r²SCAN+rVV10 run on M-phase (P21/c) Hf₀.₅Zr₀.₅O₂ (110) film with 8 layers of metal ions and vacuum on both sides, interleaved Hf and Zr planes, top and bottom surfaces each with 3 NH₃ adsorbed per 38 Å² cell (remark: not checked against measurements; some molecules are loosely bound and turn easily; sensitive to the arrangement of H; the k-mesh can miss a band edge) finished: ionisation energy (face with the higher vacuum level) = 5.40 eV, ionisation energy (face with the lower vacuum level) = 5.35 eV, electron affinity (face with the higher vacuum level) = 1.16 eV, electron affinity (face with the lower vacuum level) = 1.11 eV, calculated band gap (counting any surface states) = 4.25 eV